Simulation summary

When Ba2RhOF6 (Cc, #9) is calculated with DFT (r2SCAN), the theoretical least direct gap is 0.59 eV.
When orthorhombic LaS2 is calculated with DFT (r2SCAN), the theoretical least direct gap is 1.47 eV.